PBEsol run on KNa2Bi (Fm-3m) finished: mean atomic volume = 30 Å³/atom